| compound | system | method | remark | segregation energy E_seg relative to the centre of the film (negative if favourable) [eV per La] |
|---|---|---|---|---|
| freestanding Hf0.5Zr0.5O2 membrane with (-111) faces and 6 cation layers, derived from the monoclinic P21/c polymorph | Hf and Zr in alternate planes, bare, doped with 1 La for Hf and 1 interstitial H per 44 Å² cell, dopants in the outermost cation layer | LDA on r²SCAN+rVV10 geometries | the same calculation in r2SCAN+rVV10 missed its lab check | -2.489 |
| free-standing (101) slab of tetragonal (P42/nmc) HfO2 with 6 cation layers | indexed on a 3.6 × 3.6 × 5.2 Å cell, bare, doped with 2 La for Hf and 1 O vacancy per 45 Å² cell, dopants in the outermost cation layer | LDA on r²SCAN+rVV10 geometries | the same calculation in r2SCAN+rVV10 missed its lab check; the doped film is only metastable; includes the doped film's leaving its phase with the dopants in the middle | -0.717 |